Computed values

formula & space group & system & theory & remark & result \\
\hline
MnHgTe2 (manganese mercury telluride) & R-3m & up-up-down-down antiferromagnetic order & LDA & - & D(E) averaged from about 0.4 eV below to about 0.4 eV above EF 0.636 states/eV per atom; highest spin moment of any atom 2.846 μB \\
TaNb2BiO10 (tantalum niobium bismuth oxide) & Cm & at a pressure of 8 GPa & GGA-PBEsol & doubtful & effective mass of electrons 1.66 mₑ \\